Simulation summary

| Formula | Symmetry | System | measured | Theory | Remark | Result |
|---|---|---|---|---|---|---|
| ordered Ba1.5Sr0.5HfSe0.5S3.5 | P1 | - | - | r²SCAN | - | mean electronic relative permittivity 4.418; long-wavelength refractive index (mean over directions) 2.102 |
| Pt3CuAl2 | P3m1 | - | - | HSE06 | - | lowest optical phonon at the zone centre (negative if imaginary) 33.16 cm⁻¹ |
| Li2ScBiTe4 | P2/m | on the lattice of Li2YBiTe4 | - | optB88-vdW | - | computed smallest direct gap 1.327 eV |
| LiInTe2 | P-3m1 | at 6 GPa | LiInTe2 (chalcopyrite, I-42d) at ambient pressure: band gap = 1.46 eV | revTPSS | doubtful: the gap is so narrow that the bands may be crossed or inverted | computed band gap 0.11 eV |
| PbHg2ZnSe4 | Pm | - | - | HSE06 | - | volume 29.3 Å³ per atom |
| Ge3S2SeTe3 | R3 | on the lattice of Hf3S2SeTe3 | - | rVV10 | - | lowest optical phonon at the zone centre (negative if imaginary) -85.62 cm⁻¹ |
| LiAlO2 | I-42d | - | - | HSE06 | - | computed band gap 6.96 eV |
| wurtzite MgSe | P6_3mc | - | - | PET-OMAD-S (machine-learned potential) | - | lowest optical phonon at the zone centre (negative if imaginary) 41.89 cm⁻¹ |